We ran LAK on NbNiP2 (space group Pnma) (r2SCAN-relaxed structure, b < a < c) and found that its ballistic conductance per unit area across the (111) plane is 0.294 ×10¹⁵ S/m².
We ran r2SCAN on Cu7Cd4As (space group Pnnm) (after r2SCAN structural relaxation, unit cell with c < a < b) and found that its ballistic conductance per unit area across the (001) plane is 0.433 ×10¹⁵ S/m², its ballistic conductance per unit area across the (100) plane is 0.408 ×10¹⁵ S/m², its ballistic conductance per unit area across the (010) plane is 0.450 ×10¹⁵ S/m², its ballistic conductance per unit area across the (110) plane is 0.427 ×10¹⁵ S/m², its ballistic conductance per unit area across the (101) plane is 0.418 ×10¹⁵ S/m² and its ballistic conductance per unit area across the (011) plane is 0.445 ×10¹⁵ S/m².